Q: What does MACE-MPA-0 (machine-learned potential) give for FeAg (P4/mmm) (remark: doubtful: the cell and its end members may not have kept one structure)?
A: The ΔE_mix vs. Fm-3m Ag and Fm-3m Fe is 364.5 meV per atom.